Simulation summary

slab model of the orthorhombic Pca21 Hf0.5Zr0.5O2 (001) surface (free-standing, 6 cation layers), polar axis along [001], Hf and Zr ordered in alternate layers, 1×2 supercell, F⁻ adsorbates (positive face) paired with substitutional F_O (negative face), 3 of each per 53 Å²
functional: PBEsol on r²SCAN+rVV10 geometries
remark: not checked against measurements; it may have no barrier to the lower form; only metastable
vacuum-level shift on going from the negatively to the positively polarised face: -0.16 eV

the reaction Rh(acac)(cod)(g) + 11 NH3(g) → Rh(s) + 11 HCN(g) + 2 CO(g) + 41/2 H2(g), acac: acetylacetonate, cod: 1,5-cyclooctadiene
functional: rev-vdW-DF2
remark: this method missed its lab check, putting depositions too far uphill
electronic energy of reaction: 27.28 eV
Gibbs free energy of reaction at 200 °C and 1 bar partial pressure of each gas: 8.31 eV
Gibbs free energy of reaction at 300 °C and 1 bar partial pressure of each gas: 5.37 eV
Gibbs free energy of reaction at 400 °C and 1 bar partial pressure of each gas: 2.38 eV

Si dangling bond (backed by two O and one Si) with added F near the interface of SiO2 on Si(110), a-SiO2 side of interface 1, d = 1.4 Å
functional: HSE06
remark: one site in one model; the site was built around H, so may be tight; a lower structure may be missing; not checked against measurements
ΔE_rxn for passivation (ref. molecular F2, E_F at Si midgap, neg. = exothermic): -5.70 eV
reaction energy for passivation by HF with release of 1/2 H2 (E_F at Si mid-gap, negative = exothermic): -2.80 eV

amorphous InGaZnO4 (cooled at 270 K/ps), Zn atom (bonded to 4 O at 1.87 to 2.14 Å), defect-free, quenched sample 5
functional: LAK on r²SCAN geometries
remark: such values missed their lab check; a learned potential made the glass
C_Q(⁶⁷Zn): 30.8 MHz

hydroxyl-terminated monoclinic-phase HfO2(001) carrying 7.6 bridging OH groups per nm², after 7.6 OH groups per nm² were each replaced by one F, reaction OH(surface) + 1/2 F2(g) → F(surface) + 1/2 O2(g) + 1/2 H2(g), periodic surface cell, 1.05 nm² in area
functional: RPBE//r²SCAN+rVV10
remark: not checked against measurements
ΔE_r averaged over coverage from 0 to this value: -0.82 eV

the reaction SiH(CH3)3* → SiH(CH3)2* + CH3* on Ru(0001) precovered with 11.8 Si per nm², 1.02 nm² cell
functional: rev-vdW-DF2
remark: this method missed its lab check on clean surfaces' barriers; the barrier may be too high, as the path starts above the reactants' lowest state; counts from the reactant's rearranged layer; the top may be too high, as its layer is in a higher form than the reactant's; the clean surface's value is doubtful; it binds differently on the clean surface
TS energy shift, covered minus clean surface, gas-referenced: 0.52 eV

a-InGaZnO (In:Ga:Zn = 1:2:1), O atom (neighbours Ga at 1.83 Å (which has 4 O), Ga at 1.85 Å (4 O), Zn at 1.99 Å (4 O); 3.11 Å from the defect) at an O vacancy (charge +2; the missing O was bonded to 3 Ga; nearest metals Ga at 2.5 Å, Ga at 2.6 Å, Ga at 2.8 Å, Zn at 3.5 Å and Ga at 3.6 Å)
functional: HSE06 on r²SCAN geometries
remark: such values missed their lab check; a learned potential made the glass; includes a lasting rearrangement of the glass
oxygen-17 quadrupolar coupling C_Q: 5.53 MHz
quadrupolar asymmetry parameter η_Q: 0.34

beta-Si3N4 (P63/m), Mg on Si's site next to a vacancy of N, in its lowest form at each charge
functional: HSE06
remark: it may have changed its form; not checked against measurements
(+1/-1) charge transition level above the VBM at +2% biaxial strain in the (001) plane: 1.657 eV

Si(111) with every top Si atom bearing a single H, etch step (*Si)Ge(OH)3 + H2O(g) → *SiH + Ge(OH)4(g) (H2O breaking the last Ge-Si back bond), periodic surface cell, 1.15 nm² in area
functional: ωB97M-V//r²SCAN+rVV10 with a CCSD(T) cluster correction
remark: not checked against measurements
adsorption energy E_ads prior to reaction, with negative values for exothermic adsorption: -0.45 eV
net reaction energy including product desorption, relative to the separated reactants: 0.21 eV
energy of the adsorbed product state with respect to the separated reactants: -0.04 eV
desorption energy of the gaseous reaction product: 0.25 eV

CH3CH(CH3)NCHCNC(CH3)CH3(a) → CH3CH(CH3)NCHCNC(CH2)CH3(a) + H(a) on the Si-terminated (111) face of NiSi2
functional: optB88-vdW//rev-vdW-DF2
remark: not checked against measurements
reaction energy with each species adsorbed separately: -0.14 eV

H-terminated Si(001)-(2×1) under +1.5% in-plane strain, reaction C (second layer) + Si (top layer) → C (top layer) + Si (second layer) (direct exchange between the top two layers; the two bonded atoms swap places directly, with no adatom or vacancy to help), slab model with a 2.44 nm² lateral cell
functional: HSE06-D3(BJ)//r²SCAN+rVV10
remark: not checked against measurements
activation energy E_a: 3.01 eV
backward reaction barrier: 3.63 eV

dissociation of adsorbed IrO3 into adsorbed IrO2 and O on Ir(111)
functional: r²SCAN+rVV10//rev-vdW-DF2
remark: the same calculation in rev-vdW-DF2 missed its lab check
intrinsic activation energy of the surface step, from the adsorbed reactant: 0.34 eV

GaN(10-10), with one F on each top Ga and one H on each top N, surface Ga atom (bonded to 4 N; 2.5 Å below the surface's top heavy atom; one of 6 alike)
functional: r²SCAN ΔSCF on r²SCAN+rVV10 geometries
remark: its lab check passed, but had no case like this
Ga 2p3/2 binding energy shift relative to the substrate peak: 0.30 eV
Ga 2p3/2 BE shift from the substrate line (initial-state part only): 0.07 eV
ΔBE_final(Ga 2p3/2) vs. substrate peak: 0.23 eV

Ge cluster model GeHF2-GeH3 undergoing Ge-Ge oxidation by HO2⁻ in water, stepwise oxidation mechanism, 3 additional explicit waters, etchant concentration 1 mol/L
functional: ωB97M-V/SMD//B3LYP-D4
remark: this method missed its lab check
ΔE_elec of the reactant complex vs. separated reactants: -27.3 kJ/mol
electronic energy of the adduct intermediate relative to the separated reactants: -94.3 kJ/mol
electronic energy of the exit-channel complex relative to the separated-reactant asymptote: -494.5 kJ/mol

trigonal tungsten semicarbide (W2C) (P-31m), Si at an interstitial site
functional: r²SCAN
remark: not checked against measurements
dissolution energy of Si, referenced to bulk Si: 4.13 eV

an O vacancy near the interface of amorphous Al2O3 on bixbyite In2O3(001), 1.1 Å into the amorphous Al2O3 from interface 2, total charge 0, reaction: the O vacancy + H2 → 2 H on its cations
functional: HISS
remark: one path at one site in one model; an end point may not be fully relaxed; may include a change elsewhere in the stack; not checked against measurements
initial-state energy relative to the isolated neutral site and gas-phase H2: 0.63 eV
E_FS − E(site⁰) − E(H2, gas): -1.02 eV

t-phase Hf0.5Zr0.5O2 (P42/nmc) with 6.25% Ga (cation-site basis) and 1.56% compensating O vacancies (O-site basis), in-plane cell vectors of the polar phase's (111) plane scaled by +1% biaxial strain, own orientation of lowest energy, one special quasi-random Hf15Zr15Ga2O63 cell
functional: r²SCAN+rVV10
remark: the tetragonal cell is distorted, and is tetragonal only on average
volume/cation: 33.40 Å3
mean in-plane stress (tensile positive): 1.7 GPa

Cl_S defect in a free-standing 2H-WS2 monolayer
functional: r²SCAN+rVV10
remark: a lower bound, as the guest's own compounds aren't counted; not checked against measurements
E_f (q = 0, W-rich, μ_Cl from Cl2 gas): 0.22 eV
E_f (q = 0, S-rich, μ_Cl from Cl2 gas): 1.49 eV

HMe-amd adsorbed on Ni(111), HMe-amd: N,N'-dimethylacetamidine
functional: detailed balance with unit sticking on r²SCAN+rVV10//rev-vdW-DF2
remark: the same calculation in rev-vdW-DF2 missed its lab check on binding energies
lg(k_des/s⁻¹) at T = 200 °C: 0.5
lg(k_des/s⁻¹) at T = 300 °C: 3.8
lg(k_des/s⁻¹) at T = 400 °C: 6.2

tetragonal MgPd5P (P4/mmm), geometry optimized at the r²SCAN level
functional: PBEsol + Boltzmann transport with a constant mean free path
remark: the same calculation in r2SCAN missed its lab check; the mean Hall coefficient's sign depends on the scattering that is assumed
ordinary R_H at 295 K (H ∥ a, low-field limit, negative if electron-like): 5.47 ×10⁻¹⁰ m³/C
ordinary weak-field Hall coefficient at 295 K with the field along the c axis (negative for electron-like carriers): 2.28 ×10⁻¹⁰ m³/C
ordinary ⟨R_H⟩ (295 K, B → 0, orientation average): 4.41 ×10⁻¹⁰ m³/C

otherwise clean Ge(001)-2×1, reaction SiH2Cl* → SiH2* + Cl* (decomposition of an adsorbed fragment; the group's Cl moves to a surface Ge atom that is bonded to its site, and its Si atom bonds to a surface Ge atom that is bonded to its site) at neighbouring atoms of two dimers in one row (Ge-SiH2Cl and Ge-Cl), 2.56 nm² cell
functional: r²SCAN+rVV10
remark: this method missed its lab check on barriers
activation energy E_a: 0.70 eV
backward reaction barrier: 0.49 eV

amorphous InZnO_x (In/Zn = 1/3), O atom (bonded to 3 In and 1 Zn; 3.63 Å from the defect) at an O vacancy holding one H (charge +1; as H on metal; the missing O was bonded to 1 In and 3 Zn; nearest metals Zn at 2.0 Å, Zn at 2.0 Å, In at 2.4 Å, Zn at 2.4 Å and Zn at 3.2 Å)
functional: LAK on r²SCAN geometries
remark: such values missed their lab check; a learned potential made the glass
oxygen-17 quadrupolar coupling C_Q: 3.01 MHz

gas-phase reaction Al(OEt)3 + HF → AlF(OEt)2 + EtOH
functional: ωB97M(2)//PBE0-D3(BJ)
remark: not checked against measurements
reaction enthalpy at 298 K: -45.5 kJ/mol

MoO(OH)Cl2* + H* → MoOCl2* + H2O* step on the (111) surface of Mo
functional: rev-vdW-DF2
remark: this method puts whole depositions too far uphill
reaction energy with each species adsorbed separately: 0.98 eV

gaseous bis(hexafluoroacetylacetonato)palladium (Pd(hfac)2), Pd atom (bonded to 4 O), isolated-molecule calculation
functional: HSE06 ΔSCF on r²SCAN+rVV10 geometries
remark: its lab check passed, but lacked some of these elements; functionals disagree widely; less sure for a transition metal in a compound
core-level Pd 3d5/2 binding-energy shift (relative to Pd bonded to 8 C in gaseous PdCp(allyl)): 2.30 eV

cubic ruthenium monosilicide (RuSi) (Pm-3m), Cl bound to the Si vacancy, Cl coordinated by 8 Ru and 6 Si, vacancy formation energy included, Cl referenced to Cl2 gas and removed Si to elemental Si
functional: RPBE on rescaled r²SCAN geometries
remark: not checked against measurements
E_sol (no ZPE): 4.17 eV
solution energy including r2SCAN zero-point energy: 4.19 eV

Al (Fm-3m), free-standing 1.03 nm diameter [100] nanowire, 21 atoms per repeat
functional: r²SCAN
remark: this method missed its lab check on elements' work functions
Φ: 4.18 eV

a-InGaZnO (In:Ga:Zn = 10:1:1), O atom (neighbours Ga at 1.85 Å (which has 4 O), In at 2.04 Å (5 O), In at 2.22 Å (5 O); 2.87 Å from the defect) at an O vacancy (charge +2; the missing O was bonded to 3 In; nearest metals In at 2.3 Å, In at 2.5 Å, In at 3.0 Å, In at 3.2 Å and In at 3.5 Å)
functional: LAK on r²SCAN geometries
remark: such values missed their lab check; a learned potential made the glass
oxygen-17 quadrupolar coupling C_Q: 5.32 MHz
quadrupolar asymmetry parameter η_Q: 0.36

gaseous MoCl2(PMe3)2, name: dichlorobis(trimethylphosphine)molybdenum
functional: binary-encounter-Bethe (BEB) theory on Hartree-Fock orbitals with an ωB97M-V threshold
remark: not checked against measurements; Hartree-Fock's electronic state may differ from DFT's; a ground state's spin is unsure
⟨σ_ion v⟩ for Maxwellian electrons at kT_e = 2 eV: 1.3e-15 m³/s
⟨σ_ion v⟩ for Maxwellian electrons at kT_e = 3 eV: 9.1e-15 m³/s
⟨σ_ion v⟩ for Maxwellian electrons at kT_e = 5 eV: 5.4e-14 m³/s
⟨σ_ion v⟩ for Maxwellian electrons at kT_e = 10 eV: 2.7e-13 m³/s

(100) surface of AgCl, reaction Ag* + Cl* + Hacac(g) → Ag(acac)* + HCl(g) at a top Ag atom (originally bonded to 4 Cl), periodic surface cell, 1.81 nm² in area
functional: RPBE//r²SCAN+rVV10
remark: not checked against measurements; the whole slab distorted, so it may not be the real surface
reaction energy of the ligand uptake step: 1.57 eV

amorphous In-Ga-Zn oxide (In:Ga:Zn = 2:3:1), O atom (bonded to 1 In and 2 Ga at 1.79 to 2.11 Å), defect-free, quenched sample 2
functional: r²SCAN
remark: such values missed their lab check; a learned potential made the glass; the sign means little, as η is near 1
oxygen-17 quadrupolar coupling C_Q: -4.63 MHz
quadrupolar asymmetry parameter η_Q: 0.92

bare Cu(111) versus amorphous Si3N4 with 4.3 NH2 and 4.3 NH per nm², initial uptake of tetrakis(tert-butoxo)hafnium after the inhibitor acetic acid (100 Pa; a full layer wherever it stays), precursor at 10 Pa
functional: transition-state theory on rev-vdW-DF2//r²SCAN+rVV10 (no better than guessing on published processes)
remark: this method missed its lab check on sticking probabilities; first steps on ideal surfaces, not a film's selectivity; one patch of a glass that a learned potential made; the limits are for a further step that takes 1 s or no time; the slab has a lower form; this approach missed its lab check on selectivity; uptake on Cu(111) may be too low; uptake on Si3N4 is rough
lower bound on the uptake rate on Cu(111) relative to that on Si3N4 at 350 °C, as log10: 17.2
upper limit of log10 of the uptake rate on Cu(111) over that on Si3N4 at 350 °C: 21.5